DFT results

r2SCAN+rVV10 gives Ag3RuCl6 in R-3 a magnetic moment of 0.00 Bohr magnetons per atom.

r2SCAN+rVV10 gives Sn₃S₅ (tin sulfide) in Cc, #9 a magnetic moment of 0.00 Bohr magnetons per atom.

r2SCAN+rVV10 predicts that InAlSn3N4 in P3m1 has a magnetic moment of 0.00 Bohr magnetons per atom.

HSEsol gives Cs₃Au₃Bi₂ intermetallic in R3̄m, #166 a magnetic moment of 0.00 Bohr magnetons per atom.

DFT-r2SCAN gives Ta₃Ni₂Ga intermetallic in Cmcm, #63 a magnetic moment of 0.00 Bohr magnetons per atom.

r2SCAN+rVV10 gives NiFe₂Se₃ (nickel iron selenide) in P1̄, #2 a magnetic moment of 0.00 Bohr magnetons per atom.

r2SCAN+U predicts that Li7Mn20O40 in Cm (remark: the magnetic order is undecided) has a magnetic moment of 0.16 Bohr magnetons per atom.

r2SCAN+rVV10 gives NbNi₃Se₅ (niobium nickel selenide) in P3m1, #156 (remark: the magnetic order is undecided) a magnetic moment of 0.00 Bohr magnetons per atom.